Computed values

compound & space group & theory & result \\
\hline
rhombohedral Y$_{3}$Ni$_{2}$Ir$_{7}$ & No. 166 & r2SCAN & states at the Fermi level per eV per atom of its element (Y 4d) 0.29; states at the Fermi level per eV per atom of its element (Ni 3d) 0.87; states at the Fermi level per eV per atom of its element (Ir 5d) 0.96 \\
cubic Sc$_{2}$NiPt & No. 225 & r2SCAN & states at the Fermi level per eV per atom of its element (Sc 3d) 0.51; states at the Fermi level per eV per atom of its element (Ni 3d) 0.56; states at the Fermi level per eV per atom of its element (Pt 5d) 0.21 \\
orthorhombic ScMg$_{5}$In$_{2}$ & No. 38 & r2SCAN & states at the Fermi level per eV per atom of its element (Sc 3d) 1.14; states at the Fermi level per eV per atom of its element (In 5s) 0.036; states at the Fermi level per eV per atom of its element (In 5p) 0.38 \\
La3AuGa3Ge2 & P-62m & r2SCAN & states at the Fermi level per eV per atom of its element (Ge 4p) 0.29 \\
tetragonal Ca$_{2}$Pd$_{4}$AgSn$_{3}$ & No. 115 & r2SCAN & states at the Fermi level per eV per atom of its element (Ca 3d) 0.33; states at the Fermi level per eV per atom of its element (Pd 4d) 0.26; states at the Fermi level per eV per atom of its element (Ag 4d) 0.052; states at the Fermi level per eV per atom of its element (Sn 5s) 0.048; states at the Fermi level per eV per atom of its element (Sn 5p) 0.65 \\
trigonal Ti$_{2}$Fe$_{4}$Ga$_{3}$ & No. 164 & r2SCAN & states at the Fermi level per eV per atom of its element (Ti 3d) 0.43; states at the Fermi level per eV per atom of its element (Fe 3d) 0.75; states at the Fermi level per eV per atom of its element (Ga 4s) 0.014; states at the Fermi level per eV per atom of its element (Ga 4p) 0.14 \\
tetragonal ordered Hf$_{0.8}$Ti$_{0.2}$C & No. 87 & r2SCAN & states at the Fermi level per eV per atom of its element (Hf 5d) 0.075; states at the Fermi level per eV per atom of its element (Ti 3d) 0.13; states at the Fermi level per eV per atom of its element (C 2p) 0.15 \\
rhombohedral La$_{3}$ScAl$_{8}$ & No. 160 & r2SCAN & states at the Fermi level per eV per atom of its element (La 5d) 0.92; states at the Fermi level per eV per atom of its element (La 4f) 0.11; states at the Fermi level per eV per atom of its element (Sc 3d) 1.20; states at the Fermi level per eV per atom of its element (Al 3p) 0.42 \\